Computed values

Q: What does r²SCAN+rVV10 give for ordered Y2Sn0.5Ge0.5Te in I-4m2?
A: The mean Bader basin volume (Y) is 17.0 Å³, the mean Bader basin volume (Sn) is 41.8 Å³, the mean Bader basin volume (Ge) is 38.1 Å³ and the mean Bader basin volume (Te) is 40.2 Å³.

Q: What does r²SCAN+rVV10 give for K3Ag2Cl7 in I4/mmm?
A: The mean Bader basin volume (K) is 22.4 Å³, the mean Bader basin volume (Ag) is 15.2 Å³ and the mean Bader basin volume (Cl) is 30.9 Å³.

Task: estimate the r2SCAN result for Ca2BiF2 in I4/mmm.
Answer: mean Bader basin volume (Ca) 13.1 Å³, mean Bader basin volume (Bi) 47.7 Å³ and mean Bader basin volume (F) 13.7 Å³

Q: What does r²SCAN+U give for Zn2MnTeO6 in C2/c?
A: The mean Bader basin volume (Zn) is 10.6 Å³, the mean Bader basin volume (Mn) is 10.0 Å³, the mean Bader basin volume (Te) is 8.5 Å³ and the mean Bader basin volume (O) is 13.1 Å³.

Q: What does r2SCAN give for BaCu(PO4)F in P2_12_12_1?
A: The mean Bader basin volume (Ba) is 23.0 Å³, the mean Bader basin volume (Cu) is 9.5 Å³, the mean Bader basin volume (P) is 2.8 Å³, the mean Bader basin volume (O) is 13.9 Å³ and the mean Bader basin volume (F) is 13.3 Å³.

Task: estimate the r2SCAN result for V4Mo2Ge3C3 in C2/c.
Answer: mean Bader basin volume (V) 8.9 Å³, mean Bader basin volume (Mo) 13.1 Å³, mean Bader basin volume (Ge) 17.9 Å³ and mean Bader basin volume (C) 10.4 Å³

Q: What does r²SCAN+rVV10 give for C16H14N2O in P2_1/m?
A: The mean Bader basin volume (C) is 9.9 Å³, the mean Bader basin volume (H) is 6.7 Å³, the mean Bader basin volume (O) is 17.2 Å³ and the mean Bader basin volume (N) is 13.7 Å³.

Task: estimate the r2SCAN result for bcc tungsten.
Answer: mean Bader basin volume (W) 15.9 Å³

Q: What does r²SCAN+U give for Na2NiRhF8 in Cmmm?
A: The mean Bader basin volume (Na) is 7.8 Å³, the mean Bader basin volume (Ni) is 9.9 Å³, the mean Bader basin volume (Rh) is 10.7 Å³ and the mean Bader basin volume (F) is 15.1 Å³.

Q: What does r2SCAN give for HfZrCSb in P-3m1?
A: The mean Bader basin volume (Hf) is 13.5 Å³, the mean Bader basin volume (Zr) is 13.8 Å³, the mean Bader basin volume (C) is 15.2 Å³ and the mean Bader basin volume (Sb) is 28.3 Å³.

Q: What does r2SCAN give for Hf3NiSi3 in C2/m?
A: The mean Bader basin volume (Hf) is 14.3 Å³, the mean Bader basin volume (Ni) is 14.0 Å³ and the mean Bader basin volume (Si) is 18.1 Å³.

Task: estimate the r²SCAN+U result for Sr2MnSnO6 in P4/mmm.
Answer: mean Bader basin volume (Sr) 15.7 Å³, mean Bader basin volume (Mn) 6.8 Å³, mean Bader basin volume (Sn) 8.8 Å³ and mean Bader basin volume (O) 12.6 Å³

Q: What does r²SCAN+rVV10 give for Tl3TaSe3S in R3m?
A: The mean Bader basin volume (Tl) is 30.2 Å³, the mean Bader basin volume (Ta) is 15.6 Å³, the mean Bader basin volume (Se) is 34.1 Å³ and the mean Bader basin volume (S) is 30.8 Å³.

Q: What does r2SCAN give for LaYNi4Sn2 in P-6m2?
A: The mean Bader basin volume (La) is 22.4 Å³, the mean Bader basin volume (Y) is 15.3 Å³, the mean Bader basin volume (Ni) is 16.8 Å³ and the mean Bader basin volume (Sn) is 23.0 Å³.

Q: What does r²SCAN+rVV10 give for KLiBaBr4 in P2_1/m?
A: The mean Bader basin volume (K) is 22.0 Å³, the mean Bader basin volume (Li) is 3.6 Å³, the mean Bader basin volume (Ba) is 27.9 Å³ and the mean Bader basin volume (Br) is 41.4 Å³.

Task: estimate the r2SCAN result for Sr2Co2GaC in Immm.
Answer: mean Bader basin volume (Sr) 19.9 Å³, mean Bader basin volume (Co) 19.3 Å³, mean Bader basin volume (Ga) 25.1 Å³ and mean Bader basin volume (C) 16.1 Å³

Q: What does r2SCAN give for lanthanum aluminum germanide in I4_1md?
A: The mean Bader basin volume (La) is 23.9 Å³, the mean Bader basin volume (Al) is 14.7 Å³ and the mean Bader basin volume (Ge) is 32.0 Å³.

Q: What does r2SCAN give for Ag3Mg2SnS6 in C2/m?
A: The mean Bader basin volume (Ag) is 17.8 Å³, the mean Bader basin volume (Mg) is 5.8 Å³, the mean Bader basin volume (Sn) is 14.5 Å³ and the mean Bader basin volume (S) is 24.8 Å³.

Task: estimate the r2SCAN result for Rb2PdF6 in P6_3mc.
Answer: mean Bader basin volume (Rb) 24.3 Å³, mean Bader basin volume (Pd) 10.2 Å³ and mean Bader basin volume (F) 15.0 Å³

Q: What does r2SCAN give for HfPdPt in P-3m1?
A: The mean Bader basin volume (Hf) is 12.3 Å³, the mean Bader basin volume (Pd) is 17.4 Å³ and the mean Bader basin volume (Pt) is 21.5 Å³.

Q: What does r2SCAN give for Mn2InC in P6_3/mmc?
A: The mean Bader basin volume (Mn) is 10.4 Å³, the mean Bader basin volume (In) is 20.5 Å³ and the mean Bader basin volume (C) is 10.1 Å³.

Q: What does r²SCAN+rVV10 give for C2H4ONF in P-1?
A: The mean Bader basin volume (C) is 6.3 Å³, the mean Bader basin volume (H) is 4.1 Å³, the mean Bader basin volume (O) is 16.5 Å³, the mean Bader basin volume (N) is 15.5 Å³ and the mean Bader basin volume (F) is 15.2 Å³.

Task: estimate the r2SCAN result for Fe7Zn in I4/mmm.
Answer: mean Bader basin volume (Fe) 11.9 Å³ and mean Bader basin volume (Zn) 12.1 Å³

Q: What does r2SCAN give for ZrRh4Zn3 in P4/mmm?
A: The mean Bader basin volume (Zr) is 11.8 Å³, the mean Bader basin volume (Rh) is 17.2 Å³ and the mean Bader basin volume (Zn) is 11.1 Å³.